Task: estimate the r2SCAN result for Cu at the Mo(110)/α-Al$_{2}$O$_{3}$(0001) coincidence interface with Al-terminated α-Al$_{2}$O$_{3}$ (site of lowest segregation energy, one solute atom per 0.77 nm², near-coincidence match of 11:4 surface cells, in-plane rotation 7.1°, misfit accommodated by straining Al$_{2}$O$_{3}$ 2.4% and -3.9%) (remark: an idealized interface, with no sites tried inside the Al2O3).
Answer: shortest Cu-O distance from the solute 1.98 Å, shortest Cu-Mo distance from the solute 2.41 Å, shortest Cu-Al distance from the solute 2.42 Å, Bader charge of the Cu solute -0.45 e and Voronoi volume of the Cu solute 13.9 Å³